## I-42d CuInS2(110) on F-43m GaP(110)
r2SCAN+rVV10 with HSE06 band edges results
valence offset (film less substrate): -0.0827 eV
conduction offset (film less substrate): -1.11 eV

## rhombohedral KErS2(10-14)/trigonal SiO2(10-10) heterointerface
r2SCAN+rVV10 with HSE06 band edges results
remark: 4f levels left out
valence offset (film less substrate): 2.16 eV
conduction offset (film less substrate): -2.50 eV